crystal; space group; method; remark; bulk over shear modulus; longitudinal sound speed [km/s]; transverse sound speed [km/s]; mean sound speed [km/s]; Debye temperature [K]; minimum lattice thermal conductivity [W/(m K)]
Cr3Ga4; C2/m; DFT (r2SCAN); metallic, and in good metals electrons carry most of the heat; 1.29; 4.78; 2.95; 3.25; 388; 0.96